Calculated properties

Task: estimate the r2SCAN result for an O atom (bonded to 1 In, 2 Ga and 1 Zn; 3.43 Å from the defect) at interstitial H (charge +1; as a hydroxyl; nearest metals Ga at 2.4 Å, Zn at 2.4 Å, Zn at 2.5 Å, Zn at 2.8 Å and Ga at 2.9 Å) in InGaZnO4 in the amorphous state (remark: not checked against measurements; a learned potential made the glass; without the cell's charged background, about 0.2 eV higher per unit of positive charge; with the core hole its sign may differ).
Answer: initial-state O 1s core-level shift (CLS) from the mean O binding energy in the defect-free film 1.06 eV and O 1s binding energy shift without final-state effects, relative to the same atom in the absence of the defect 0.61 eV